NaYW$_2$O$_8$ [I-4, no. 82] was studied in DFT-r2SCAN, where its incompressibility equals 86 GPa. Within r²SCAN+rVV10, CuAlGeSe$_4$ [I-4, no. 82] is found to have an incompressibility of 49 GPa. ScZr$_4$N$_5$ [I4/m, no. 87] was studied in DFT-r2SCAN, where its incompressibility equals 255 GPa. Sr$_2$LaTa$_3$O$_{11}$ [Immm, no. 71] was studied in DFT-r2SCAN, where its incompressibility equals 134 GPa. Ni3B [Pnma] was studied in DFT-r2SCAN, where its incompressibility equals 251 GPa. Within DFT-r2SCAN, NdScO$_3$ (neodymium scandate) [P6$_3$cm, no. 185] is found to have an incompressibility of 153 GPa. ScNiH$_4$ [Cmc2$_1$, no. 36] was studied in DFT-r2SCAN, where its incompressibility equals 117 GPa. Within DFT-r2SCAN, Cs$_{10}$Mo$_6$N$_{15}$ [R-3c, no. 167] is found to have an incompressibility of 45 GPa. Sc$_4$GeSe$_3$ [Pm-3m, no. 221] was studied in DFT-r2SCAN, where its incompressibility equals 88 GPa. GeNb5Se8 [C2/m] was studied in DFT-r2SCAN, where its incompressibility equals 71 GPa. MgAg2In3 [P-4m2] was studied in DFT-r2SCAN, where its incompressibility equals 57 GPa. La$_4$SiO$_2$ [R-3m, no. 166] was studied in r²SCAN+rVV10, where its incompressibility equals 66 GPa. Li$_5$MgIn$_2$ [I4/mmm, no. 139] was studied in DFT-r2SCAN, where its incompressibility equals 28 GPa. Within DFT-PBEsol, YGa$_2$ [P6/mmm, no. 191] is found to have an incompressibility of 82 GPa. HfTi$_4$Te$_{10}$ [C2/m, no. 12] was studied in r²SCAN+rVV10, where its incompressibility equals 30 GPa. Within DFT-r2SCAN, Y$_3$Au$_4$Ga$_7$ [C2/m, no. 12] is found to have an incompressibility of 100 GPa. Within DFT-r2SCAN, Ir3Zn [Imm2] is found to have an incompressibility of 300 GPa. Cu$_2$ZnSiTe$_3$S [Cm, no. 8] was studied in DFT-r2SCAN, where its incompressibility equals 62 GPa. Within DFT-r2SCAN, Na$_4$Au$_3$Ga [I4/mcm, no. 140] is found to have an incompressibility of 34 GPa. Within DFT-r2SCAN, monoclinic AlBeY<sub>2</sub>BO<sub>7</sub> [#4] is found to have an incompressibility of 176 GPa. Within DFT-r2SCAN, HfIrCu [Pnma, no. 62] is found to have an incompressibility of 186 GPa. Within DFT-r2SCAN, W$_2$Si [Fddd, no. 70] is found to have an incompressibility of 300 GPa. Ag$_2$MgSiSe$_4$ [Pc, no. 7] was studied in DFT-r2SCAN, where its incompressibility equals 51 GPa. Within DFT-r2SCAN, Sr$_2$SiO$_4$ (strontium orthosilicate) [Imma, no. 74] is found to have an incompressibility of 114 GPa.